DFT results

We ran WC on the magnesium nickel oxide MgNiO2 in R-3m and found that its net magnetization is 0.5 Bohr magnetons per atom. When Hf3TaFe8 in P3m1 is calculated with PBEsol, the net magnetization is 1.0 Bohr magnetons per atom. When the cadmium manganese titanium oxide CdMnTi2O6 in R3 (+1.2% [11-20]/[0001] shear strain) is calculated with PBE+U, the net magnetization is 0.5 Bohr magnetons per atom. We ran r²SCAN on O3-type NaCrO2 (remark: not the ground state) and found that its net magnetization is 0.8 Bohr magnetons per atom. We ran rSCAN on the strontium titanium molybdenum oxide Sr2TiMoO6 in I4/m (remark: doubtful) and found that its net magnetization is 0.2 Bohr magnetons per atom. We ran PBE on the niobium titanium vanadium oxide Nb2TiVO8 in Cm and found that its net magnetization is 0.2 Bohr magnetons per atom. We ran PBEsol on the manganese cobalt tungsten oxide MnCoW2O8 in P2 (-1.5% [001] uniaxial strain) and found that its net magnetization is 0.6 Bohr magnetons per atom. When Co2CuIn intermetallic in P3m1 is calculated with PBEsol, the net magnetization is 0.8 Bohr magnetons per atom.